Simulation summary

Task: estimate the ωB97X-D3(BJ) result for the transition state of the gas-phase reaction Hf(CH3CH(CH3)O)4 + SiH3NHSiH3 → Hf(CH3CH(CH3)O)3(N(SiH3)2) + CH3CH(CH3)OH (singlet path; second reactant: a molecular model of an imide bridge; surface modeled: silicon nitride).
Answer: d(Hf–O) of the breaking bond 2.17 Å, Mayer bond order of the breaking Hf–O bond 0.53, d(H–N) of the breaking bond 1.37 Å, Mayer bond order of the breaking H–N bond 0.35, forming Hf–N bond length 2.32 Å and MBO of the forming Hf–N bond 0.46

Task: estimate the B3LYP-D4/C-PCM result for the second transition state in the aqueous cleavage of the Hf-O bond of HfF3-OSi(OH)3 (a cluster model of a silicate of Hf) by HF2⁻ (3 further explicit waters, etchant at 1 mol/L, a path on which the metal first binds the new group; at this point: Hf-F forms and H transfer).
Answer: Hf–O_LG distance (LG: leaving group) 2.048 Å, imaginary frequency (absolute value) 103 cm-1, forming Hf–F bond distance 2.745 Å and entering group–reaction centre–leaving group angle 76 °